[TPSSh] AgCN (R3m): calculated E_gap = 4.25 eV
[OFR2] 4H hexagonal silver, -2% uniaxial strain along [11-20]: calculated E_gap = 0.00 eV; vs lab value: unstrained Ag (phase not stated): band gap = 0 eV (a metal, no gap)